DFT results

Within HSE06 at r2SCAN's lattice, a native oxygen interstitial in C-type Y2O3 (defect charge +2, C1 point symmetry) is found to have an average distance between the defect O atom and 2 neighboring O atoms of 1.431 Å.